According to r²SCAN+rVV10//rev-vdW-DF2, the reaction Cu(dmap)2* → Cu(dmap)* + dmap* on Al-terminated θ-CuAl2(001) precovered with 10.9 O per nm² (1.83 nm² cell, dmap: 1-dimethylamino-2-propoxide) (remark: this method puts whole depositions too far uphill; the surface itself rearranges; the layer rearranges into a higher form than its reference, and a lower one may exist; an adsorbed state may be short-lived; it may split as it lands; the layer rearranges into a lower form than its reference; the layer has a lower arrangement that the search missed) has a reaction energy with each species adsorbed separately of -2.61 eV.